First-principles data

* Tl2O2ClI (Pmm2), +3.6% biaxial strain in the (001) plane, other dimensions held: LDA calculated band gap 0.00 eV
* ordered GaTe<sub>0.5</sub>S<sub>0.5</sub> (P6<sub>3</sub>mc), (0001) plane strained biaxially by +0.8%: LDA energy relative to the unstrained cell 0.987 meV/atom, mean in-plane stress, positive in tension 0.829 GPa
* Na<sub>2</sub>ScO<sub>6</sub>I (R-3): rVV10 bulk modulus 120 GPa
* CaPbC<sub>4</sub>N<sub>4</sub>S<sub>4</sub> (C2): PBEsol lowest optical phonon at the zone centre (negative if imaginary) 42.56 cm⁻¹, mean electronic relative permittivity 4.838, long-wavelength refractive index (mean over directions) 2.200
* CsCu<sub>2</sub>BiCl<sub>6</sub> (R-3), -2% strain applied along the [0001] axis: PBEsol energy relative to the unstrained cell 0.250 meV/atom, uniaxial stress, positive in tension -0.108 GPa
* ScCuTe2 (R3m): PBEsol volume 25.5 Å³/atom
* TiSnTaSe<sub>6</sub> (P3m1), (10-10) plane strained biaxially by -1%: r2SCAN+D3(BJ) density of states within about 0.2 eV of the Fermi level 0.323 states/eV per atom, energy relative to the unstrained cell 1.279 meV/atom, mean in-plane stress, positive in tension -0.891 GPa
* Ga5N3As2 (R3m), +2% biaxial strain in the (10-10) plane, other dimensions held: HSE06 energy relative to the unstrained cell 10.69 meV/atom, mean in-plane stress, positive in tension 5.445 GPa
* LiCdInSe<sub>3</sub> (Cm), +2.4% (001) biaxial strain, out-of-plane dimension fixed: PBEsol (remark: doubtful) mean electronic relative permittivity 6.664, long-wavelength refractive index (mean over directions) 2.581
* ordered Sr<sub>0.75</sub>Ca<sub>0.25</sub>Se<sub>2</sub> (P2): SG4 lowest optical phonon at the zone centre (negative if imaginary) 49.13 cm⁻¹
* NbPtAl2 (Cmmm): HISS density of states within about 0.4 eV of the Fermi level 0.332 states/eV per atom
* SnPtS<sub>2</sub>TeSe (C2/m): rev-vdW-DF2 (remark: doubtful: it includes the strain energy of another functional's geometry) formation energy -0.41 eV/atom
* LiTiZnGa (Pmmm), on the lattice of MgTiZnGa: HSEsol calculated band gap 0.00 eV
* SrRuSn<sub>3</sub> (I4mm): PET-OMat-S (machine-learned potential) (remark: without LO-TO splitting) highest zone-center phonon 219 cm-1
* TaCo<sub>3</sub> (Pmmn): r2SCAN density of states within about 0.2 eV of the Fermi level 0.719 states/eV per atom, spin polarisation near the Fermi level -50.72 %, largest spin moment on one atom 1.498 μB
* D03 Fe<sub>3</sub>Ga, at 6 gigapascals: r2SCAN+SOC magnetic moment 1.89 μB/atom
* Rb<sub>2</sub>ZrCl<sub>2</sub>I<sub>4</sub> (C2/m), (001) plane strained biaxially by +1%: HSE06 calculated smallest direct gap 3.015 eV, energy relative to the unstrained cell 0.486 meV/atom, mean in-plane stress, positive in tension 0.180 GPa
* Ba<sub>3</sub>Ti<sub>2</sub>S<sub>7</sub> (I4/mmm), at 2 gigapascals: LDA density of states within about 0.4 eV of the Fermi level 0.261 states/eV per atom
* CuIn<sub>2</sub>PS<sub>2</sub> (I-4m2): PET-OMat-S (machine-learned potential) (remark: without LO-TO splitting) highest zone-center phonon 316 cm-1
* NbPt<sub>2</sub> (Immm), (001) plane strained biaxially by +1.6%: WC density of states within about 0.2 eV of the Fermi level 0.597 states/eV per atom, mean Fermi velocity 5.781 10⁵ m/s
* Cs<sub>2</sub>TeBr<sub>4</sub>I<sub>2</sub> (C2/m): PBEsol (remark: doubtful: it relaxed to a cell whose proportions differ from the given one's by over 8%) calculated smallest direct gap 1.903 eV
* Zn<sub>4</sub>Sb<sub>2</sub>IBr (I-4), at the lattice parameters of Zn<sub>4</sub>As<sub>2</sub>IBr: r2SCAN mean distance to the nearest neighbour 2.529 Å, mean distance from the Sb site to its 4 nearest neighbours 2.490 Å
* PbPtS<sub>3</sub>Se (C2/m): PET-OMAD-S (machine-learned potential) formation energy -0.23 eV/atom
* TiZrTa<sub>2</sub>Si<sub>2</sub> (I4mm): MACE-MPA-0 (machine-learned potential) volume 17.4 Å³/atom